When rhombohedral Ca1 Sn1 Te2 (R-3m, #166) is calculated with r2SCAN, the incompressibility is 41 GPa. When SrZnSb2 (Pnma) is calculated with r2SCAN+rVV10, the incompressibility is 43 GPa. We ran r2SCAN+U on monoclinic B2 O5 V1 (C2, #5) and found that its incompressibility is 80 GPa. When hexagonal B6 Be2 Ti1 Zr3 (P6/mmm, #191) is calculated with r2SCAN, the incompressibility is 206 GPa.